Simulation summary

layer of atomic N on the Al-terminated θ-CuAl2(001) surface, θ_N = 5.5 atoms/nm² by rev-vdW-DF2 (remark: this method missed its lab check on pure metals) -> mean adsorption energy per N atom (N taken from gaseous NH3 minus 3/2 H2, negative if exothermic) -0.74 eV
layer of atomic N on the Ir(111) surface, θ_N = 5.2 atoms/nm² by rev-vdW-DF2 (remark: this method missed its lab check on pure metals; metastable, as a structure with two adatoms bonded lies lower) -> mean adsorption energy per N atom (N taken from gaseous NH3 minus 3/2 H2, negative if exothermic) 0.73 eV